Simulation summary

Fm-3m CrN(100) on Imma Zn2SnO4(001) [spinel (100)] by r²SCAN+rVV10 -> work per unit area to separate the interface into two free surfaces 3.03 J m-2, shortest film–substrate distance 2.08 Å, interface dipole Δ 0.222 eV
Al2SrO4 (P21, #4) by r²SCAN+rVV10 -> enthalpy of formation -3.36 eV atom⁻¹; vs expt.: formation enthalpy -3.463 eV/atom (298 K)
InMoZr2 (Fm-3m, #225) by DFT (r2SCAN) -> enthalpy of formation -0.19 eV atom⁻¹
Al0.1875Ga0.8125N/In0.1875Al0.5Ga0.3125N heterojunction, (10−10) orientation, at the in-plane lattice constant of Al0.1875Ga0.8125N by HSE06 + spin-orbit coupling (remark: this method failed a lab check: barrier for holes) -> ΔEv (Al0.1875Ga0.8125N relative to In0.1875Al0.5Ga0.3125N) 0.0423 eV
MAX-phase Ti2GaN(0001)/trigonal ZrS2(0001) by r²SCAN+rVV10 (remark: this method failed a lab check: work of separation) -> work per unit area to separate the interface into two free surfaces 2.70 J m-2
Pnma Sb2S3(100) on I41/a BaMoO4(001) by r²SCAN+rVV10 with HSE06 band edges -> ΔEv (Sb2S3 relative to BaMoO4) 2.44 eV, ΔEc (Sb2S3 relative to BaMoO4) -1.30 eV
pyrite CoS2(100)/rhombohedral NaInS2(10-14) by r²SCAN+rVV10 (remark: this method failed a lab check: work of separation) -> work per unit area to separate the interface into two free surfaces 0.642 J m-2
monoclinic Zn3Mo2O9(10-2)/orthorhombic PtO2(110) by r²SCAN+rVV10 -> work per unit area to separate the interface into two free surfaces 1.32 J m-2, shortest film–substrate distance 1.92 Å, interface dipole Δ -0.611 eV
orthorhombic MgTe2O5(010)/hexagonal InN(10-10) junction by r²SCAN+rVV10 with HSE06 band edges -> ΔEv (MgTe2O5 relative to InN) -0.106 eV, ΔEc (MgTe2O5 relative to InN) 2.48 eV
orthorhombic CuSe2(010)/cubic ZrO2(110) by r²SCAN+rVV10 -> shortest film–substrate distance 2.96 Å, interface dipole Δ -0.241 eV
orthorhombic FeP2(010)/trigonal SiO2(01-11) junction, coincidence cell 3 by r²SCAN+rVV10 with HSE06 band edges -> ΔEv (FeP2 relative to SiO2) 2.47 eV, ΔEc (FeP2 relative to SiO2) -3.78 eV
α-Ga(111)/rhombohedral LaCuO2(11-20) by r²SCAN+rVV10 -> shortest film–substrate distance 1.98 Å, interface dipole Δ 2.14 eV
WTeS on WSe2 by r²SCAN+rVV10 -> interface binding energy 17.7 meV/Å², interlayer spacing 3.45 Å, interface dipole Δ 0.0625 eV
bilayer with In2Se3-tet on top of MoTe2 by HSE06 with r²SCAN's spin-orbit shift -> calculated band gap Eg of MoTe2 1.37 eV, calculated band gap Eg of In2Se3-tet 1.50 eV
Ru(0001)/Ga2O3(0001) (corundum type) stack by r²SCAN+rVV10 (remark: this method failed a lab check: a work of adhesion's change between two substrates) -> reversible work per unit area to separate the interface into two free surfaces 1.65 J m-2, adhesion work (no more than twice the surface energy of the metal) 1.65 J m-2, contact angle (CA) 119 deg
CuBC4N4 (P-43m, #215) by DD-r²SCANH with spin-orbit coupling -> calculated bandgap energy 6.31 eV
interface between Al and AlSb(110) by DFT (r2SCAN) -> interfacial energy 1.01 J m-2
hexagonal AlN(10-10)/tetragonal Ba2TiSi2O8(110) by r²SCAN+rVV10 -> work per unit area to separate the interface into two free surfaces 1.89 J m-2, shortest film–substrate distance 1.77 Å, interface dipole Δ 0.186 eV
α-ZnAl2S4(100)/monoclinic TaON(100) junction by r²SCAN+rVV10 with HSE06 band edges -> ΔEv (ZnAl2S4 relative to TaON) 0.658 eV, ΔEc (ZnAl2S4 relative to TaON) 0.993 eV
GaAs/GaP on GaAs0.8125P0.1875(001) by HSE06 + spin-orbit coupling -> ΔEc (GaP relative to GaAs) 0.00404 eV, ΔEv (GaAs relative to GaP) 0.364 eV, calculated band gap Eg of GaAs 1.35 eV, calculated band gap Eg of GaP 1.72 eV
Ni(001)/TiO2(110) (rutile type) stack by r²SCAN+rVV10 -> interfacial separation 1.37 Å
Mo(100)/1L SnS2 by r²SCAN+rVV10 (remark: the sheet didn't stay whole) -> unrelaxed work of separation W_sep 7.92 J m-2, interfacial spacing 1.31 Å, contact work function 3.89 eV, vacuum level shift on adding the 2D layer 1.75 eV
hexagonal Mg(0001)/hexagonal CuScO2(10-10) by r²SCAN+rVV10 -> shortest film–substrate distance 2.01 Å, interface dipole Δ 0.923 eV
orthorhombic GeSe(100)/rhombohedral B(10-11) junction by r²SCAN+rVV10 with HSE06 band edges -> ΔEv (GeSe relative to B) -0.829 eV, ΔEc (GeSe relative to B) -1.55 eV
NiAl(110)/1L ZrS3 by r²SCAN+rVV10 with HSE06 band edges (remark: the sheet didn't stay whole; this method failed a lab check: a barrier's change between two contacts, against spectra) -> electron Schottky barrier 0.252 eV, hole Schottky barrier 1.77 eV
Ga(010)/rhombohedral oxyfluoride-type YOF(0001) stack by r²SCAN+rVV10 -> interfacial separation 2.11 Å
cubic CdTe(100) with a tetragonal BaNb4O6(001) overlayer by r²SCAN+rVV10 with HSE06 band edges (remark: this method failed a lab check: a barrier's change between two metals on one substrate) -> electron Schottky barrier -0.118 eV, hole Schottky barrier 1.41 eV
cubic SrMg(100)/orthorhombic YF3(010) by r²SCAN+rVV10 (remark: this method failed a lab check: work of separation) -> work per unit area to separate the interface into two free surfaces 0.493 J m-2
Pm-3m YAg(111) on Ccce AuSn4(001) by r²SCAN+rVV10 -> work per unit area to separate the interface into two free surfaces 2.42 J m-2, shortest film–substrate distance 2.70 Å, contact potential difference Φ(YAg) − Φ(AuSn4) -1.64 eV
Rh2WMg (P4/mmm, #123) by DFT (r2SCAN) -> enthalpy of formation -0.33 eV atom⁻¹
cubic ZnTe(110)/rhombohedral RbHoSe2(10-14) by r²SCAN+rVV10 -> work per unit area to separate the interface into two free surfaces 0.393 J m-2, shortest film–substrate distance 2.50 Å, interface dipole Δ 1.05 eV
rhombohedral NiTiO3(0001)/cubic AlSb(111)A junction, coincidence cell 2 by r²SCAN+rVV10 with HSE06 band edges -> ΔEv (NiTiO3 relative to AlSb) -3.05 eV, ΔEc (NiTiO3 relative to AlSb) -0.443 eV